compound	space group	case	theory	remark	result
C2GaTa3	P63/mmc	isolated Cu solute atom	r2SCAN	it replaces Ga; with a chemical potential of -0.29 eV for the replaced atom	solution enthalpy referenced to the pure solute element 0.72 eV
FeNiO8P2	R3	-	r2SCAN	-	net spin moment 0.50 Bohr magnetons per atom
wurtzite aluminum nitride	-	Ti–S complex (Ti_Al–S_N)	HSE06	-	Eb (Fermi level at the valence band maximum, positive = bound) -0.50 eV; Eb (Fermi level in the middle of the gap, positive = bound) -0.27 eV; Eb (Fermi level at the conduction band minimum, positive = bound) 1.13 eV; Eb (neutral defects, positive = bound) 1.78 eV
Au3SnP7	P21/m	(010) surface, ending in half a plane of AuSnP over Au	r2SCAN	-	surface energy 0.70 J m-2
Ba4HfO12Ti3	I4mm	O diffusion via vacancies, ion charge: -2, path: the easiest	r2SCAN on a learned potential's paths	-	activation barrier for hopping 0.61 eV
Co5Ga6(001) slab	Immm	outermost layer Co, subsurface CoGa2	r2SCAN	-	tensile surface stress τ averaged over in-plane directions 2.5 N/m
Ge6Pt4Y3	P21/m	neutral vacant Ge site (Va_Ge), 2e (0.38, 0.25, 0.5), Ge-rich environment	r2SCAN	-	defect formation energy 0.58 eV
Bi3InS6	R3m	vacant S site (Va_S), 3a (0, 0, 0.41), allowed μi giving the lowest defect ΔHf	r2SCAN+rVV10 with HSE06 band edges	-	E_f(q = +2, EF = E_VBM) -1.01 eV
CoSb2S2O4F12	P-1	(001) surface, ending in F over F and O	r2SCAN+U+rVV10	-	shift of the outer F atoms toward the vacuum, relative to the slab midplane 0.02 Å
Ca2Ni7(10-11) slab	R-3m	outermost layer Ca, subsurface Ni, Ca and Ni	r2SCAN	-	WF 2.87 eV
monoclinic ZrO2	P21/c	Hf on Zr's site next to Si on Zr's site	HSE06	some electrons of Hf_Zr–Si_Zr(-2) may be the host's own; some electrons of Si_Zr(-2) may be the host's own	Eb (Fermi level at the conduction band minimum, positive = bound) 0.02 eV
Cd4STe3	Pmm2	vacant Te site (Va_Te), crystallographic site 1c, frac. coords. [0.5, 0, 0.27]	HSE06	further charges may be stable	trap level Et − Ev (+2/0) 1.02 eV; trap depth Ec − Et (+2/0) 0.33 eV